First-principles data

r2SCAN meta-GGA run on Al4CaSrO8 (space group Imm2, orthorhombic) finished: effective mass of electrons along the crystallographic b axis = 0.41 m_e, electron effective mass me* along the c direction = 0.43 m_e, electron effective mass along the a axis = 0.45 m_e
r2SCAN meta-GGA run on NiMgRb2H6 (space group P-3m1, trigonal) finished: mn* parallel to the (001) plane = 2.3 m_e, electron effective mass me* along the c direction = 2.7 m_e
r2SCAN+U run on CrBaNa2O4 (space group I-42m, tetragonal) finished: mn* parallel to the (001) plane = 4.1 m_e, electron effective mass me* along the c direction = 10 m_e
r2SCAN meta-GGA run on VPuPaO6 (space group P-31c, trigonal) finished: mn* parallel to the (001) plane = 3.9 m_e, electron effective mass me* along the c direction = 5.4 m_e
r2SCAN meta-GGA run on Mg2As2O5 (space group P-1, triclinic) finished: electron effective mass at 13° from [01−1] = 0.65 m_e, effective mass of electrons at an angle of 15° to the crystallographic a axis = 1.1 m_e, electron effective mass at 9° from [011] = 34 m_e
r2SCAN+rVV10 run on TmDyNa2Te4 (space group P2/m, monoclinic) finished: effective mass of electrons at an angle of 3° to the crystallographic a axis = 0.40 m_e, effective mass of electrons along the crystallographic b axis = 0.41 m_e, electron effective mass at 3° from the normal to the ab plane = 0.66 m_e
r2SCAN+rVV10 run on C10H13ClN3O3P (space group P-1, triclinic) finished: electron effective mass at 4° from [1−10] = 3.5 m_e, electron effective mass at 10° from [110] = 28 m_e
r2SCAN+rVV10 run on ZnCaBaP2 (space group Cmc21, orthorhombic) finished: electron effective mass me* along the c direction = 0.34 m_e, electron effective mass along the a axis = 0.36 m_e, effective mass of electrons along the crystallographic b axis = 4.0 m_e